## RuAl (Pm-3m), N-N pair (interstitial N), CsCl type structure, 108-site supercell, 2.43 Å apart, sharing 1 host neighbour, each N beside 2 Al and 2 Ru
RPBE on rescaled r2SCAN geometries results
remark: not checked against measurements
binding energy (positive for attraction): -0.628 eV

## wurtzite zinc(II) oxide (P63mc), pair made of Ag at the Zn position and S at the O position, charge 0, spin 1/2, about C3v symmetry, nucleus: O with 3 Zn at 1.93 to 1.95 Å and 1 Ag at 2.19 Å, 2.19 Å from the atom with the most spin, mean of 3 alike
DD-PBE0 on HSE06 geometries results
isotropic ¹⁷O hyperfine constant A_iso: -16.4 MHz
axial component of the ¹⁷O hyperfine tensor, (A∥ − A_iso)/2: -12.5 MHz
¹⁷O quadrupolar coupling constant CQ: 0.80 MHz
∫(ρ↑ − ρ↓) dV over the atom's Voronoi cell: 0.071 electrons